Computed values

We ran r2SCAN+rVV10 on KYZn4P4 (P-3m1) and found that its volume is 20.0 Å³ per atom.
When RbTa2SbO8 (P2/c) is calculated with r2SCAN+rVV10, the net moment is 0.00 μB per atom.
We ran r²SCAN on LiSr5GdMg5O12 (P21) and found that its density is 4.87 g/cm³, its energy above competing phases is 87 meV/atom and its cohesive energy is 5.29 eV/atom.
When ThTcGaH2 (Cmcm) is calculated with r²SCAN, the density is 9.52 g/cm³, the energy above competing phases is 61 meV/atom, the cohesive energy is 4.41 eV/atom and the states at Fermi level is 0.40 per eV per atom.